Computed values

We ran B3LYP-D4/C-PCM on the second intermediate in the aqueous cleavage of the Si-N bond of Si(NHSiH3)2(NH2)-NH2 (a cluster model of silicon nitride) by F⁻ (3 further explicit waters, etchant at 1 mol/L, associative path; at this point: adduct) and found that its d(Si–N) for the bond to the leaving group is 1.978 angstrom, its length of the new Si-F bond is 1.751 angstrom and its angle between the newly formed bond and the leaving-group bond is 179 °.

When Sc5Cl8 (C2/m) is calculated with rev-vdW-DF2 (remark: has imaginary modes; open d shells are described poorly without a U), the maximum phonon frequency without LO-TO splitting is 360 1/cm, the zero-point vibrational energy (ZPVE) is 0.034 eV per atom and the S_vib at 298 K per mole of formula units is 421.2 J/(mol K).

When Ni_5 on hydroxylated α-Al2O3(0001) (15.3 bridging OH nm⁻²) (lowest-energy isomer identified, without surface reaction) is calculated with rev-vdW-DF2 (remark: the same calculation in r2SCAN+rVV10 missed its lab check; may include a change of the surface itself; a much lower form may have been missed; the program warned about an electronic state; a cluster changed between flat and heaped in this method; the flat form isn't level), the Eb = (E_slab + n E_atom − E_cluster/slab)/n is 2.77 eV.

We ran LAK on r2SCAN geometries on a Zn atom (bonded to 4 O and 1 H; to 4 O without the defect; 1.72 Å from the defect) at an O vacancy holding two H (charge 0; as two H on metals; the missing O was bonded to 2 In and 2 Zn; nearest metals Zn at 1.9 Å, In at 2.1 Å, In at 2.2 Å, Zn at 3.0 Å and Zn at 3.3 Å) in amorphous In-Zn oxide (In:Zn = 1:2) (remark: such values missed their lab check; a learned potential made the glass) and found that its C_Q (e²qQ/h) of ⁶⁷Zn is -16.9 MHz.

We ran DFT-PBEsol on the Σ33 [1-10](225) symmetric tilt boundary in RuAl (CsCl structure) (remark: not checked against measurements; a lower structure may exist) and found that its work of separation is 4.70 J/m2.

When the aqueous cleavage of the Ge-Si bond of GeH2-Si on an edge of a ten-atom cage cut from silicon and capped with H, as on a (100) face, with Si elsewhere (a cluster model of SiGe) by HF (3 further explicit waters, etchant at 1 mol/L, direct path with no adduct) is calculated with r2SCAN-D4/SMD//B3LYP-D4 (remark: this method missed its lab check), the free energy of the pre-reaction complex with respect to the isolated reactants at 25 °C is 28.2 kJ/mol, the ΔG‡ relative to separated reactants (Ge–F forming, Ge–Si breaking, 4 H transfers, 25 °C) is 167.7 kJ/mol and the Gibbs energy ΔG of the post-reactive complex relative to the reactants at infinite separation (25 °C) is 50.0 kJ/mol.

When the formation of 2 N* from surface-bound N2 on the (0001) facet of Ru with NH already adsorbed at an areal density of 9.8 nm⁻² (cell cross-section 1.02 nm^2) is calculated with RPBE//rev-vdW-DF2 (remark: not checked against measurements; the layer rearranges into a higher form than its reference, and a lower one may exist), the energy change of the surface reaction, each species adsorbed on its own is 0.88 eV.

We ran DD-PBE0 on HSE06 geometries on a carbon substitutional on oxygen in ferroelectric orthorhombic HfO2 (charge +3, spin 1/2, on the O site with 4 Hf at a mean 2.18 Å, about C1 symmetry, nucleus: O with 1 C at 1.39 Å and 3 Hf at 2.15 to 2.44 Å, 1.39 Å from the atom with the most spin) (remark: the electron may be partly the host's own) and found that its a_iso(¹⁷O) is -9.74 MHz, its ¹⁷O dipolar hyperfine coupling T (A∥ = a_iso + 2T) is -16.0 MHz, its eQV_zz/h at the ¹⁷O nucleus is -6.72 MHz and its net unpaired spin inside the atomic Voronoi polyhedron is 0.093 electrons.